Simulation summary

Q: What does r2SCAN with HSE06 band edges give for indium phosphide (110) with an IrSn overlayer (remark: this method failed its lab check)?
A: The barrier height Φ_Bn is 0.49 eV and the barrier height Φ_Bp is 0.84 eV.

Task: estimate the r2SCAN with HSE06 band edges result for MoSi2 on BAs(110) (remark: this method failed a lab check: a barrier's change between two contacts on one III–V crystal; this method failed a lab check: a barrier's change between two nitrides or other such compounds on Si or Ge).
Answer: barrier height Φ_Bn 1.60 eV and barrier height Φ_Bp 0.16 eV